Calculated properties

formula	space group	case	method	remark	result	expt.
InGaAlP3	P3m1	Cd substituting for In, 1 in 4	HSE03	doubtful	net spin magnetisation per cell 0.000 μ_B; largest on-site spin moment 0.000 μ_B	-
strontium stannate	Imma, #74	point defect N_O (3-fold site), 1 out of 24	WC	doubtful: it includes the strain energy of another functional's geometry	substitution energy 4.72 eV	-
AuCu I	-	point defect Ag_Cu, doped with 25% silver	AM05	-	density of states within about 0.4 eV of the Fermi energy 0.279 states/eV per atom	-
CoPd5I2	I4/mmm, #139	-	r²SCAN	-	density of states within about 0.2 eV of the Fermi energy 0.955 states/eV per atom; spin polarization near the Fermi level -51.48 %; largest on-site spin moment 2.549 μ_B	-
iridium oxide	P42/mnm, #136	(110) slab, film thickness 9.5 Å	GGA-PBEsol	-	surface energy γ 1.72 J/m2	-
L11 CuNi	R-3m, #166	(11-20) slab, film thickness 5.0 Å	GGA-PBE	-	E_vac − E_F 4.55 eV	-
PdNi5	C2/m	(100) surface, 6.2 Å film	GGA-PBE	-	average nearest-neighbor distance ⟨d_NN⟩ 2.504 Å; slab thickness d between the centres of the outermost atoms 4.216 Å; shortest interatomic distance d_min 2.492 Å	-
Ta5VC6	C2/m, #12	(100) slab, film thickness 6.6 Å	PET-MAD-S 1.6 (machine-learned potential)	-	surface energy γ 1.39 J/m2	-
rock-salt ScN	Fm-3m	neutral N vacancy, 54-atom cell, Sc-rich	GGA-PBEsol	doubtful: it includes the strain energy of another functional's geometry	defect formation enthalpy ΔH_f -0.85 eV	-
IGZO	R3m, #160	point defect Hg_Ga, 1 out of 4	r2SCAN+rVV10	-	largest on-site spin moment 0.241 μ_B	-
1T-hafnium disulfide	-	-	rev-vdW-DF2	-	harmonic average of the effective mass of holes over crystal directions 0.645 mₑ	-
Ni2GeSi	P21/m	(001) surface, 11.3 Å film	MACE-MPA-0 (machine-learned potential)	-	surface energy γ 1.30 J/m2	-
Pd5InP	P4/mmm	-	r²SCAN	-	lattice parameter a 3.954 Å; c 6.970 Å	a = 3.928, c = 6.917 Å (tetragonal)
beta-zirconium monosilicide	Cmcm, #63	(010) slab, film thickness 5.0 Å	WC	-	density of states within about 0.2 eV of the Fermi energy 0.530 states/eV per atom	-
WTeS	Cm, #8	-	DFT-LDA	doubtful: it includes the strain energy of another functional's geometry	WS2–WTe2 mixing energy (R3m endmembers as reference) 36.31 meV per atom	-
magnesium tin nitride	R3m, #160	(11-20) slab, film thickness 6.7 Å	r²SCAN	-	E_vac − E_CBM 4.52 eV	-